DFT results

r2SCAN+rVV10 predicts that scheelite-type RbReO4 has a modulus of rigidity of 12 GPa and a Young's modulus (Y) of 30 GPa. r2SCAN+rVV10 gives TlAuS2 (P4/mbm) a modulus of rigidity of 14 GPa and a Young's modulus (Y) of 38 GPa. r²SCAN gives cubic antiperovskite La3AlN a modulus of rigidity of 45 GPa and a Young's modulus (Y) of 112 GPa. r²SCAN predicts that LiEuCdGe (F-43m, No. 216) has a modulus of rigidity of 5 GPa and a Young's modulus (Y) of 15 GPa.